Simulation summary

Q: What does HSE06 give for SnNi (Cmcm, orthorhombic)?
A: The enthalpy of formation is -0.19 eV/atom.
When SnNi (phase not stated) is measured, the formation enthalpy is -62.7 kJ/mol, or -0.325 eV/atom (298 K).

Q: What does HSE06 give for P4Te3 (R-3m, rhombohedral) (remark: doubtful: it relaxed to a cell whose proportions differ from the given one's by over 8%)?
A: The computed E_gap is 0.00 eV.

Task: estimate the PBEsol result for Mg4Hg3Se7 (R3, rhombohedral) (remark: doubtful).
Answer: static dielectric constant ε_0 12.2

Q: What does PBEsol give for Zn6S3Se2Te (P3m1, trigonal) (biaxially strained by +0.75% in the (0001) plane) (remark: without LO-TO splitting)?
A: The maximum zone-center phonon frequency (no LO-TO splitting) is 325 cm-1.

Q: What does PET-MAD-S 1.6 (machine-learned potential) give for Zn3CdS3Te (P3m1, trigonal)?
A: The elastic constant C44 is 21.22 GPa, the VRH Poisson's ratio is 0.322, the speed of sound (longitudinal, polycrystalline) is 4.452 km s⁻¹, the transverse acoustic velocity v_T in polycrystalline form is 2.279 km s⁻¹ and the Debye temperature derived from elastic moduli is 266.6 K.

Task: estimate the PET-OMat-S (machine-learned potential) result for hexagonal CdS (uniaxial strain ε = -2% along [0001]).
Answer: average κ_L at room temperature 15.29 W m⁻¹ K⁻¹, phonon thermal conductivity perpendicular to the c-axis at room temperature 15.11 W m⁻¹ K⁻¹, c-axis component of the lattice thermal conductivity tensor at room temperature 15.65 W m⁻¹ K⁻¹ and average κ_L at room temperature (isotopically pure) 16.01 W m⁻¹ K⁻¹
Measurements on unstrained CdS (P63mc) find a thermal conductivity of 15.9 W/(m K) (287 K). Measurements on unstrained CdS (greenockite, P63mc) find a thermal conductivity of 14 W/(m K) (in the basal plane) and a thermal conductivity of 16 W/(m K) (along c).

Task: estimate the PET-OMat-S (machine-learned potential) result for Al4GaIn3Sr2Ba2 (I4mm, tetragonal).
Answer: transverse acoustic velocity v_T in polycrystalline form 1.924 km s⁻¹ and Debye temperature derived from elastic moduli 205.3 K

Task: estimate the MS-PBEl result for SrNiSi (P4/nmm) (+1% biaxial strain in the (001) plane).
Answer: computed E_gap 0.00 eV

Task: estimate the GFN1-xTB (tight binding) result for SnSi7 (Cm, monoclinic) (biaxially strained by +1.6% in the (001) plane).
Answer: energy relative to the unstrained structure 5.002 meV atom⁻¹ and average in-plane stress (tensile positive) 2.143 GPa

Task: estimate the PBEsol result for SrHSCl (P6_3mc, hexagonal).
Answer: enthalpy of formation -1.52 eV/atom

Q: What does PET-MAD-S 1.6 (machine-learned potential) give for Zn4HgSe4Te (Imm2, orthorhombic)?
A: The bulk modulus B is 55 GPa.

Task: estimate the PET-MAD-S 1.6 (machine-learned potential) result for Cd5S3SeTe (Imm2, orthorhombic) (remark: without LO-TO splitting).
Answer: maximum zone-center phonon frequency (no LO-TO splitting) 272 cm-1